Simulation summary

compound	space group	theory	remark	electron effective mass m* [mₑ]
orthorhombic MgCdHf2O6	Amm2	LDA	-	0.41
tetragonal barium aluminum tantalate (Ba2AlTaO6)	P4/mmm	HISS	doubtful	0.44
monoclinic Ag2CrInO4	C2/m	PBEsol	not the ground state; doubtful: the gap is so narrow that the bands may be inverted	0.67
rhombohedral Sr2BN2I	R-3m	BEEF-vdW	-	0.39
monoclinic Mg2Cd4SeSTe4	C2	PBEsol	-	0.07
orthorhombic antimony telluride (Sb2Te3)	Pnma	rVV10	doubtful	0.10
Sc3YAl2N6	P-3m1	r2SCAN	-	0.34
orthorhombic In2Al2PSb2As	Pmm2	PBEsol	doubtful: the gap is so narrow that the bands may be inverted	0.05
monoclinic Cs2Au2Zn2Te3Se	Cm	r2SCAN	doubtful	0.34
CdHg2Zn2Te5	R3m	LDA	-	0.03
tetragonal Ag2CuTaTe4	P-42m	r2SCAN	-	1.03
cubic Cs2SiH6	Fm-3m	OFR2	-	0.44
tetragonal MgB2SiN4	I-42m	LDA	-	0.44
cubic Na2OsZnC6N6	Fm-3m	LDA	-	0.71
monoclinic Li2MgThTe4	P2/m	r2SCAN	-	0.58
orthorhombic LiGaSSe	I2_12_12_1	HSE06	-	0.30
Y2ZnGeO6	R3	PBEsol	-	0.47
tetragonal Al2BP3	I-4m2	mBJ	-	0.40
trigonal In5ScN6	P31m	LDA	-	0.12
LiCaN	P42/mmc	PBEsol+D3(BJ)	-	0.29
trigonal Cd4Zn2STe5	P3m1	HSE06	-	0.15
orthorhombic Cs2Sn2Br5I	Amm2	r2SCAN	-	0.17
orthorhombic SrPbO2	Pmc2_1	r2SCAN+rVV10	-	0.36
monoclinic palladium diarsenide (PdAs2)	C2/c	LDA	doubtful: the gap is so narrow that the bands may be inverted	0.10